Calculated properties

Formula, Symmetry, System, Functional, Remark, Result, experiment
galena (PbS), "Fm3̄m, No. 225", -, DFT (PBE), -, hole conductivity effective mass (directional harmonic mean) 0.138 m0, hole mass = 0.1 m_e (approximate)
MnCdTe₂, "R3m, No. 160", -, PBE0, not the ground state, magnetic moment 1.25 μ_B/atom, -
In7Te10, R32, -, PET-OMat-S (machine-learned potential), -, formation energy -0.33 eV per atom, -
MoTe₂, -, nanosheet, MS2, -, vacuum work function 4.64 eV, -
ordered Ge₀.₅Sn₀.₅Se₂, -, "nanosheet, +1.6% in-plane biaxial strain", HSE06 hybrid DFT, -, electron affinity (EA) 5.35 eV, -
cubic TiPbO₃, -, initialized in Pm-3m symmetry, r2SCAN meta-GGA, -, calculated Eg^dir 1.924 eV, -
PbSiSb2, R3m, -, PBE+D3(BJ), -, volume per atom 34.4 Å³ per atom, -
MnTiBa₂O₆, "P4/mmm, No. 123", keeping the Sr₂TiMnO₆ lattice, DFT (PBEsol), doubtful, density of states within about 0.2 eV of the Fermi energy 0.116 states/eV per atom; spin polarization near the Fermi level 98.07 %, -